First-principles data

Zr4TiZn (P4/mmm), (101) surface, 6.0 Å film by DFT (PBEsol) -> N(E) within ~0.2 eV of EF 1.360 states/eV per atom
ZrTe2 (R-3m), 2D form, 1-layer by MS-PBEl -> N(E) within ~0.2 eV of EF 0.286 states/eV per atom
(10-10) SrIrRh2Ga4 surface (R-3m), 4.8 Å thick film by BLYP -> N(E) within ~0.2 eV of EF 0.595 states/eV per atom
(001) AgCu surface (Cmmm), 6.9 Å thick film by DFT (LDA) (remark: doubtful: the k-mesh, or the interpolation on it, may be too coarse) -> N(E) within ~0.2 eV of EF 0.246 states/eV per atom
TiVAl2 (I4/mmm), (100) surface, 5.8 Å film by DFT (PBEsol) -> N(E) within ~0.2 eV of EF 0.798 states/eV per atom, spin polarization near the Fermi level -34.73 %, highest spin moment of any atom 1.125 μB
Ti2NbSb (P4/mmm), (110) surface, 4.9 Å film by DFT (PBEsol) -> N(E) within ~0.2 eV of EF 1.131 states/eV per atom
(10-10) PdPtSb2 surface (P-3m1), 7.1 Å thick film by v2-sregTM -> N(E) within ~0.2 eV of EF 0.684 states/eV per atom
MoRuAl4 (Cmmm) by DFT (r2SCAN) -> N(E) within ~0.2 eV of EF 0.865 states/eV per atom
Mn3N, (11-20) surface slab, roughly 8 angstroms thick by DFT (PBEsol) (remark: doubtful) -> N(E) within ~0.2 eV of EF 0.827 states/eV per atom, spin polarization near the Fermi level 8.70 %, highest spin moment of any atom 2.732 μB
Sc5PdGa4 (P4/mmm) by r2SCAN+SOC -> N(E) within ~0.2 eV of EF 0.389 states/eV per atom
Ni2AgSi, (110) surface slab, ≈8-Å-thick layer with the outermost Ag substituted by Zn, indices in the ordered crystal's lattice basis by DFT (PBEsol) -> N(E) within ~0.2 eV of EF 0.478 states/eV per atom
Ti3AlO (Cmcm) by r2SCAN+D3(BJ) -> N(E) within ~0.2 eV of EF 0.570 states/eV per atom
(001) Ti5Se4 surface (I4/m), 6.9 Å thick film by r2SCAN+SOC -> N(E) within ~0.2 eV of EF 1.036 states/eV per atom
KLaNb2O6 (I-42m) by DFT (PBEsol) -> N(E) within ~0.2 eV of EF 0.277 states/eV per atom
(10-10) Y3Pd2Ga3Ge surface (P-62m), 6.4 Å thick film by DFT (PBEsol) -> N(E) within ~0.2 eV of EF 0.653 states/eV per atom
GdCu2Ge2 (I4/mmm) by hybrid DFT (HSE06) -> N(E) within ~0.2 eV of EF 0.191 states/eV per atom, spin polarization near the Fermi level -2.10 %, highest spin moment of any atom 7.110 μB
As3Se4 (R-3m), 2D form, 1-layer by vdW-DF3-opt1 -> N(E) within ~0.2 eV of EF 0.401 states/eV per atom
WSi, (101) surface slab, ca. 11 Å thick, outermost silicon exchanged for carbon by DFT (PBEsol) -> N(E) within ~0.2 eV of EF 0.407 states/eV per atom
(100) Ag4ZnIn2 surface (C2/m), 11.6 Å thick film by optB88-vdW (remark: doubtful) -> N(E) within ~0.2 eV of EF 0.434 states/eV per atom
ScTeSe (Cmcm) by DFT (PBEsol) -> N(E) within ~0.2 eV of EF 0.332 states/eV per atom
Pd3AsSe (C2/m) by OFR2 -> N(E) within ~0.2 eV of EF 0.584 states/eV per atom
Ru3Co (P63/mmc), (0001) surface, 6.2 Å film by MS0 -> N(E) within ~0.2 eV of EF 1.102 states/eV per atom
Hf3Ir2RhAl3 (P-62m), (10-10) surface, 18.6 Å film by HISS -> N(E) within ~0.2 eV of EF 0.457 states/eV per atom
(100) Bi3Sb2Te2 surface (C2/m), 7.2 Å thick film by MVS -> N(E) within ~0.2 eV of EF 0.550 states/eV per atom
Zr2CuZn6, (0001) film, about 11 Å thick (on the ordered crystal's own axes), with Ag for the outermost Zn by N12 -> N(E) within ~0.2 eV of EF 0.662 states/eV per atom
(100) SrFeB surface (P4/nmm), 7.4 Å thick film by hybrid DFT (HSE06) -> N(E) within ~0.2 eV of EF 0.348 states/eV per atom, spin polarization near the Fermi level 26.97 %, highest spin moment of any atom 2.352 μB
Pd4Au3, (001) surface slab, film thickness ~10 Å, {110}-oriented with respect to the parent cubic axes, Ni in place of the outermost Pd by hybrid DFT (HSE06) -> N(E) within ~0.2 eV of EF 0.263 states/eV per atom, spin polarization near the Fermi level 3.65 %, highest spin moment of any atom 0.994 μB
IrPt2, (10-10) surface slab, film thickness ~12 Å, {211}-oriented with respect to the parent cubic axes, Pd in place of the outermost Pt by DFT (LDA) -> N(E) within ~0.2 eV of EF 1.577 states/eV per atom
(100) Ba2Y2Bi2S surface (I4/mmm), 12.9 Å thick film by DFT (r2SCAN) -> N(E) within ~0.2 eV of EF 0.865 states/eV per atom
(010) Y2CrMoCSi2 surface (Cm), 5.6 Å thick film by hybrid DFT (HSE06) (remark: doubtful: the run may have ended in a false, metastable or unconverged electronic or spin state) -> N(E) within ~0.2 eV of EF 0.324 states/eV per atom, spin polarization near the Fermi level -0.50 %, highest spin moment of any atom 3.018 μB
(11-20) BaSrAg2Zn2 surface (P-3m1), 9.2 Å thick film by DFT (PBEsol) (remark: doubtful) -> N(E) within ~0.2 eV of EF 0.609 states/eV per atom
(100) HfZr2Cr2N5 surface (C2/m), 10.4 Å thick film by DFT (PBEsol) -> N(E) within ~0.2 eV of EF 0.436 states/eV per atom, spin polarization near the Fermi level 24.28 %